Calculated properties

Crystal & Symmetry & System & Functional & Remark & Length of the shortest boron-phosphorus bond at the B core [Å] & Maximum B–P bond length at the B core [Å] & Shortest B-B bond length at the B core [Å] & max. B-B bond length, B core [Å] \\
\hline
cubic BP & F4̄3m & interstitial Frank partial, Burgers vector 1/3⟨111⟩, line along ⟨110⟩, fault plane (111), core structure: 5/7 ring, with every atom fourfold, dipole array with cores 16 Å apart & r2SCAN meta-GGA & not checked against measurements; the cell has little or no gap, so it may not be converged & 1.86 & 2.18 & 1.86 & 1.88 \\